Sr3Al2As4 (space group #15); DFT (r2SCAN); minimum first-shell distance around Sr: 3.073 Å; distance from Sr to its farthest first-shell neighbor: 3.998 Å
BaSr2Tl3S3Cl3 (space group #8); DFT (r2SCAN); minimum first-shell distance around Sr: 2.945 Å; distance from Sr to its farthest first-shell neighbor: 2.967 Å